DFT results

With r2SCAN with semicore states, we obtain for an O atom (bonded to 1 Ga and 2 Zn at 1.83 to 1.97 Å) in amorphous Ga-Zn oxide (Ga:Zn = 1:2) (defect-free, quenched sample 5) (remark: such values missed their lab check; a learned potential made the glass; the sign means little, as η is near 1) a ¹⁷O quadrupolar coupling constant C_Q of 4.19 MHz.